Simulation summary

## layered Ruddlesden-Popper perovskite Sr$_5$Zr$_4$O$_{13}$, stress-free, space group Cmc21
r²SCAN+rVV10 results
remark: not checked against measurements
mean distance between strontium and its coordinating neighbours: 2.639 Å
minimum bond length around Sr: 2.433 Å
effective coordination number (ECN) of strontium: 7.1
maximum atomic displacement of Sr relative to its ideal position: 0.22 Å
mean distance between zirconium and its coordinating neighbours: 2.096 Å
minimum bond length around Zr: 2.083 Å

## hafnium zirconium oxide (HfZrO$_4$) in Pc, monoclinic, Cr substituting for Hf (CrHf), polar orthorhombic phase, Hf and Zr in alternate (001) planes, charge 0, spin 1, about C1 symmetry, nucleus: Cr with 6 O at 1.79 to 2.15 Å, part of the defect and with the most spin
PBEsol on HSE06 geometries results
net spin within the atom's Voronoi cell: 1.932 electrons

## bare anatase TiO2(101), C atom (bonded to H, 2 C and Co; one of 5 alike) of intact adsorbed CoCp(CO)2, coverage 0.86 per nm²
r²SCAN ΔSCF on r²SCAN+rVV10 geometries results
remark: not checked against measurements
core-level C 1s binding-energy shift (relative to C bonded to H, 2 C and Co in gaseous CoCp(CO)2): -0.42 eV
initial-state part of the C 1s shift (relative to C bonded to H, 2 C and Co in gaseous CoCp(CO)2): 0.67 eV
final-state (screening) part of the C 1s shift (relative to C bonded to H, 2 C and Co in gaseous CoCp(CO)2): -1.09 eV

## zirconium silicide (ZrSi$_2$) in Cmcm, orthorhombic, Cr substituting for Si (CrSi), lowest-energy inequivalent site, rich limits bounded by the elemental phases or spontaneous vacancy formation, competing compounds not considered
RPBE on r²SCAN geometries results
remark: not checked against measurements
Cr impurity formation energy in the Zr-rich limit, referenced to bulk Cr: 0.52 eV
Cr impurity formation energy in the Si-rich limit, referenced to bulk Cr: 1.35 eV

## bixbyite-structure In$_2$O$_3$(111) surface hydroxylated with 3.4 bridge-bonded OH per nm², reaction O-H* + Ti(NMe2)4 → O-Ti(NMe2)3* + HNMe2 (first ligand exchange), cell cross-section 1.78 nm² parallel to the surface
r²SCAN+rVV10 results
remark: other bonds change too
TS distance between the H and N atoms that become bonded: 1.52 Å
TS distance between the Ti and O atoms that become bonded: 2.00 Å
transition-state interatomic distance of the O–H bond broken in the reaction: 1.08 Å
transition-state interatomic distance of the Ti–N bond broken in the reaction: 2.13 Å
lower bound on the imaginary vibrational wavenumber of the transition state: 363 cm⁻¹

## hexagonal GaN, La substituting for Ga (LaGa), spin-1/2 defect with q = +1, phonon-electron scattering omitted, mean over crystal directions
PBEsol (partly with r²SCAN force constants) + T-matrix and Boltzmann transport results
remark: the same calculation in r2SCAN missed its lab check on dopants that give free carriers; the defect's scattering is probably a little low; leaves out scattering by the defect's spin or reorientation; rough, as it's largely extrapolated to long waves; rough, as its electronic state depends on the k-points; sensitive to a small gap between the defect's levels
κ$_L$ at 300 K with 1 × 10²¹ defects/cm³: 19.3 W/m-K

## wurtzite AlN in P6$_3$mc, hexagonal, Ca substituting for Al (CaAl), charge 0, spin 1/2, about Cs symmetry, nucleus: Al with 4 N at 1.88 to 1.90 Å, 3.27 Å from the atom with the most spin
HSE06 hybrid DFT results
remark: the isotropic part lacks core polarization
principal ²⁷Al hyperfine coupling of smallest magnitude: -0.13 MHz
principal ²⁷Al hyperfine coupling of second-largest magnitude: -0.29 MHz
largest-magnitude principal component of A(²⁷Al): 1.84 MHz

## the gas-phase addition MoOF4 + N2H4 → Mo(NH2NH)(OH)F4
ωB97M-V//ωB97X-D3(BJ) results
remark: not checked against measurements
enthalpy change of the reaction at 298 K: -10.3 kJ/mol
Δ$_r$G(100 °C, 1 bar): 53.8 kJ/mol
Δ$_r$G(200 °C, 1 bar): 70.7 kJ/mol
Δ$_r$G(300 °C, 1 bar): 87.2 kJ/mol
Δ$_r$G(400 °C, 1 bar): 103.4 kJ/mol

## Zr-site Ge in amorphous ZrB$_2$, site-averaged
RPBE on r²SCAN geometries results
remark: not checked against measurements; a learned potential made the glass; some hops end in hardly any well; some hops differ from the host atom's; only 2 sites gave a value; sites were chosen for an easy hop of the host's atom
Q − Q$_{self}$ for the vacancy hop, with Zr as the self-diffusing atom (barrier difference less binding): -0.88 eV

## gas-phase insertion TS for SiHCl$_3$ + SiHCl → SiHCl$_2$SiHCl$_2$, on the singlet potential energy surface
ωB97X-D3(BJ) results
magnitude of ν$_{imag}$: 183 cm⁻¹
total Hirshfeld charge of the reactant 1 fragment: 0.00 e

## alpha-Al$_2$O$_3$, complex of an Al monovacancy and Ca substituting for Al (VAl–CaAl), charge -2, atom: Ca with 7 O at 2.12 to 2.89 Å, part of the defect
r²SCAN ΔSCF results
remark: such values missed their lab check, which had only other elements
Ca 2p BE shift referenced to the calcium-on-aluminum defect with charge -1: 0.68 eV
initial-state contribution to the Ca 2p core-level shift relative to substitutional Ca on the Al site in charge state -1: 0.74 eV
core-hole screening contribution to the Ca 2p binding-energy shift with respect to substitutional Ca_Al with charge -1: -0.06 eV

## Ta in Im-3m, cubic, F atoms randomly occupying interstitial sites, concentration of 12.0 per 100 host sites
DFT (PBEsol) results
remark: not fully relaxed
minimum interatomic distance r$_{min}$ for F-F pairs: 2.17 Å
d$_{min}$(F–Ta): 2.04 Å
minimum interatomic distance r$_{min}$ for Ta-Ta pairs: 2.50 Å

## adsorbate-free Ag(111) surface, ordered monolayer of the phosphonic acid C2H7O3P (R-PO(OH)2 → RPO3H* + ½ H2, R = ethyl)
optB88-vdW on rev-vdW-DF2 geometries results
remark: this kind of calculation missed its lab check
surface coverage that minimizes the energy per molecule (out of 3.47, 3.97 and 4.63): 3.97 molecules/nm²

## amorphous InGaZnO_x (In/Ga/Zn molar ratio 2/1/3), In atom (bonded to 5 O; to 6 O without the defect; 2.60 Å from the defect) at an O vacancy with one H 2.6 Å away (charge -1; as H on metal; the missing O was bonded to 3 In and 1 Zn; the metals nearest to the vacant site are In at 1.8 Å, Zn at 2.3 Å, In at 2.3 Å, In at 2.6 Å and Zn at 2.8 Å)
r2SCAN meta-GGA results
remark: not checked against measurements; a learned potential made the glass; it may ionize in a larger cell; metals trap two of the electrons, and in HSE06 such forms are almost never as stable as charge +1; without the cell's charged background, about 0.2 eV higher per unit of positive charge; with the core hole its sign may differ
initial-state In 1s binding energy relative to the average for indium in the defect-free film: 0.55 eV
initial-state chemical shift of the In 1s XPS binding energy from the same atom's defect-free value: 0.26 eV

## reaction IrCp(CO)2* + O* → Ir(cyclo[CCHCHCHCH])(CO)2* + OH* on Ir(111) precovered with 5.0 O per nm², 1.61 nm² of surface per periodic cell
rev-vdW-DF2 results
remark: this method missed its lab check on clean surfaces' barriers; an adsorbate's ring lies on the surface, and has nearly left its metal
activation energy relative to the separately adsorbed reactants: 1.10 eV

## (001) surface of CuCl$_2$, reaction Cu* + 2 Cl* + iPrOH(g) → Cu vacancy + CuCl(OiPr)(g) + HCl(g) at a top Cu atom (originally bonded to 4 Cl), simulation cell with a 1.67 nm² cross-section parallel to the surface
rev-vdW-DF2//r²SCAN+rVV10 results
remark: r2SCAN+rVV10 missed its lab check on which materials etch; a lower magnetic state may exist; its electronic state is in doubt
net reaction energy per atom removed: 3.23 eV

## reaction Al(C2H5)(acac)* → Al(acac)* + C2H5* on Al-terminated Ni2Al3(10-11), acac: acetylacetonate
harmonic transition-state theory on RPBE//rev-vdW-DF2 results
remark: the saddle has no imaginary mode on a rigid slab
log10(k$_f$/s⁻¹) at 200 °C: 1.1
log10(k$_f$/s⁻¹) at 300 °C: 2.9
log10(k$_f$/s⁻¹) at 400 °C: 4.2
lg(k$_{rev}$/s⁻¹) at 300 °C, site-normalised, unit coverages: 6.5

## o-HfO$_2$ in Pca2$_1$, orthorhombic, complex of Si substituting for Hf and F substituting for O (SiHf–FO), charge 0, spin 1/2, on the O site with 3 Hf at a mean 2.10 Å, about C1 symmetry, nucleus: O with 1 Si at 1.70 Å and 2 Hf at 2.10 to 2.23 Å, 1.7 Å from the atom with the most spin
DD-PBE0 on HSE06 geometries results
remark: this charge is never the stable one; the electron may be partly the host's own
isotropic ¹⁷O hyperfine constant A$_{iso}$: -40.9 MHz
anisotropic ¹⁷O hyperfine coupling constant b (A∥ = a + 2b): -6.24 MHz
¹⁷O C$_Q$: -3.20 MHz
net spin within the atom's Voronoi cell: 0.040 electrons

## reaction Si2H6* → 2 SiH3* on Si-terminated C54-TiSi2(111) precovered with 5.9 I per nm², 1.36 nm² of surface per periodic cell
r²SCAN+rVV10//rev-vdW-DF2 results
remark: the same calculation in rev-vdW-DF2 missed its lab check on clean surfaces' barriers; the layer has a lower arrangement that the search missed; the saddle has no imaginary mode on a rigid slab; the surface itself rearranges; the layer rearranges into a higher form than its reference, and a lower one may exist
activation barrier relative to the adsorbed reactant: 1.24 eV
E$_a$,app (from the gas-phase reactant): 0.91 eV

## V_N near the Al$_{0.5}$Ga$_{0.5}$N/GaN(0001) interface, with the Al$_{0.5}$Ga$_{0.5}$N pseudomorphic, 0.9 Å into the GaN from interface 2 (N-face (000-1) GaN against Al$_{0.5}$Ga$_{0.5}$N), site bonded to 1 Al + 3 Ga
TASK results
remark: one site in one model; the same calculation in HSE06 missed its lab check
E$_t$ − E$_v$ (+3/+1), GaN: 0.05 eV
E$_t$ − E$_v$ (+1/0), GaN: 2.80 eV
E$_t$ − E$_v$ (0/-1), GaN: 2.96 eV

## MoF$_5$/SiH$_4$/H$_2$ thermal ALD of MoSi$_2$ (dosed in that order) on Si-terminated t-MoSi$_2$(112) (t = tetragonal), doses: 10 Pa for 2 s then 100 Pa for 10 s then 100 Pa for 10 s, with 5 s purges
a mean-field microkinetic model on optB88-vdW//rev-vdW-DF2 (worse than guessing on published processes) results
remark: this model missed its lab check; growth from the precursor alone may be false; saturation is unsure, as dense layers rebuild the surface; unlimited, CVD-like growth from an endless supply of gas, off the film's composition; the outcome rests on a by-product's vapour pressure, which is very unsure
net GPC (Si, 200 °C): 0.035 atoms/nm²

## bare W(110), band of the Mo-O stretch of O bonded to Mo and two W (mixed with the symmetric W-O stretch of O bonded to Mo and two W; one mode per cell) at the reacting site after the step MoO2Cl2 → MoO2Cl* + Cl*, 1.1 nm² cell
r²SCAN+rVV10 results
remark: such values missed their lab check in r2SCAN+rVV10; the product may have lower forms
harmonic frequency ω: 546 cm⁻¹

## RuCl2(CO)3(ads) → RuCl2(CO)2(ads) + CO(ads) on the Al-terminated (100) surface of RuAl at a CH3CH(CH2)CH3 precoverage of 1.9 nm⁻², 1.07 nm² cell
harmonic transition-state theory on RPBE//rev-vdW-DF2 results
remark: it may split as it lands; may be too fast, as any rise to the separated fragments isn't counted
log10(k$_f$/s⁻¹) at 200 °C: -3.3
log10(k$_f$/s⁻¹) at 300 °C: -0.8
log10(k$_f$/s⁻¹) at 400 °C: 1.0

## isolated Ag adatom on Ti(0001) at an A step (square microfacet)
transition-state theory on RPBE with PBEsol's prefactor results
remark: the same calculation in r2SCAN+rVV10 missed its lab check on barriers
k$_{edge}$ per path for hopping along the step foot (T = 25 °C): 2.2e+09 s⁻¹
k$_{edge}$ per path for hopping along the step foot (T = 100 °C): 8.5e+09 s⁻¹
k$_{edge}$ per path for hopping along the step foot (T = 250 °C): 4e+10 s⁻¹
k$_{edge}$ per path for hopping along the step foot (T = 400 °C): 9.6e+10 s⁻¹